Compound; Symmetry; Case; Method; Remark; Magnetic moment [μB/atom]
NiMg3O4; Pm-3m, No. 221; +3% strain applied along the [110] axis; DFT-r2SCAN; -; 0.00
PbFe2Ba3S9; P-3m1, No. 164; -; r²SCAN-L; -; 0.43
Mn5As; Cmmm, No. 65; fixed Co5As cell; rev-vdW-DF2; doubtful; 0.45
RuTaK2O6; Fm-3m, No. 225; -; DFT (LDA); -; 0.00
manganese trifluoride; R-3c, No. 167; fixed CoF3 cell; DFT-PBEsol; -; 1.00
chi-Co3W; -; +3% (10-10) biaxial strain, out-of-plane dimension fixed; DFT-r2SCAN; -; 0.50
WCo; Pm-3m, No. 221; -; DFT-PBEsol; not the ground state; 0.83
CuCl3; C2/m, No. 12; -; r²SCAN+D3(BJ); -; 0.00
VRb2Cl3F; Immm, No. 71; +1.6% strain applied along the [001] axis; DFT-HSE06; not the ground state; 0.43
VSTe; P3m1, No. 156; -; DFT-r2SCAN; -; 0.45
dimanganese arsenide; P4/nmm, No. 129; fixed Mn2Sb cell; DFT-r2SCAN; -; 2.78
In2MnZnF6; Fm-3m; -; DFT-PBEsol; -; 0.50